formula & space group & theory & remark & E_form [eV per atom] \\
\hline
V4C3O & R-3m & HSE06 hybrid DFT & - & -0.88 \\
tetragonal Mg2GdCu intermetallic & I4/mmm & HSE06 hybrid DFT & - & 0.06 \\
trigonal In4Al2P3As3 & P3m1 & HSE06 hybrid DFT & - & -0.43 \\
orthorhombic Hf4Pt4BiSb3 (hafnium platinum bismuth antimonide) & Fmm2 & r²SCAN+D3(BJ) & - & -0.68 \\
FeCo3Ni3 & R3m & DFT (PBEsol) & - & 0.02 \\
orthorhombic PdNi3B2 (palladium nickel boride) & Fmm2 & r2SCAN meta-GGA & - & -0.17 \\
trigonal Mg2Y3Al intermetallic & P-3m1 & WC & - & -0.23 \\
SOBr2 & P21/m & MACE-MPA-0+D3(BJ) (machine-learned potential) & - & -0.74 \\
orthorhombic Hf3TiCu2 intermetallic & Amm2 & DFT (PBEsol) & - & -0.14 \\
SrHfSe3 & Cmcm & DFT (PBEsol) & - & -1.56 \\
tetragonal Nb4CrCuB4 (niobium chromium copper boride) & P4/m & DFT (PBEsol) & - & -0.63 \\
Pt5Ti2Al7 & Cmmm & BEEF-vdW & - & -0.81 \\
YCuZnGa2 & I4mm & DFT (PBEsol) & - & -0.46 \\
cubic Cr6SnP (chromium tin phosphide) & Pm-3 & SevenNet-l3i5 (machine-learned potential) & - & -0.14 \\
V2P & I4/mcm & RPA@r²SCAN & - & -0.68 \\
triclinic C23H11F5Te2S2 & P-1 & BEEF-vdW & - & -0.17 \\
Sn3CdS2Se2 & R-3m & r2SCAN meta-GGA & - & -0.46 \\
tetragonal Cs4TaNb3N8 (cesium tantalum niobium nitride) & P-4 & LAK & doubtful: it includes the strain energy of another functional's geometry & -1.05 \\
Mg2Zn2Se3Te & P3m1 & BEEF-vdW & - & -0.87 \\
Mg3Y3RhAgCu & P-6 & HSE06 hybrid DFT & doubtful: it includes the strain energy of another functional's geometry & -0.45 \\
cubic VCu3 intermetallic & Fm-3m & RPA@PBEsol & doubtful: it includes the strain energy of another functional's geometry & 0.13 \\
cubic Cd2Pd6B (cadmium palladium boride) & Fm-3m & rVV10 & doubtful: it includes the strain energy of another functional's geometry & -0.33 \\
hexagonal W2AlC (tungsten aluminum carbide) & P63/mmc & r2SCAN meta-GGA & - & 0.01 \\
monoclinic WSn2S5Se & Cm & rev-vdW-DF2 & - & -0.47 \\